Compound; System; Functional; Remark; Segregation energy at the most stable site, relative to the most stable site in bulk Rh (negative = bound) [eV]
Ti-doped Σ7 (321)[-111] symmetric tilt grain boundary of fcc Rh; 1.23 solute atoms per nm²; PBEsol; "the same calculation in r2SCAN missed its lab check; the solute's site lies off the boundary plane"; -0.05